## Cs2SrSn2S4 in #12
LDA results
computed smallest valence-to-conduction band gap at the same k-point: 0.958 eV